Computed values

HSE06 on r2SCAN+rVV10 geometries predicts that HfS2 in space group P-3m1 doped to 1.7×10²¹ cm⁻³ with V on the Hf sublattice (11.1% of sites) (neutral dopants periodically arranged in the layered bulk, cell fixed to the undoped r2SCAN+rVV10 one, spin-orbit interaction omitted) (remark: not checked against measurements) has a first moment of the majority-spin V d-derived conduction-band level, measured from the VBM of 2.76 eV, a majority-spin conduction-band V d level, bottom relative to E_VBM of 2.59 eV, a top of the spin-majority V d-derived band in the CB, measured from the VBM of 2.92 eV, an occupation of the majority-spin V d level in the conduction band of 0.0 % and a share on V of the majority-spin V d level in the conduction band of 41 %.
LAK on r2SCAN geometries gives Ge (Fd-3m) with V on 0.781% of the Ge sites (3.4×10²⁰ cm⁻³) (periodic array of neutral dopants, at the undoped r2SCAN lattice, no spin-orbit coupling, conduction band edge taken at L) (remark: not checked against measurements) a first moment of the majority-spin V d-derived conduction-band level, measured from the VBM of 1.21 eV, a majority-spin conduction-band V d level, bottom relative to E_VBM of 0.97 eV, a top of the spin-majority V d-derived band in the CB, measured from the VBM of 1.39 eV, an occupation of the majority-spin V d level in the conduction band of 0.0 % and a share on V of the majority-spin V d level in the conduction band of 45 %.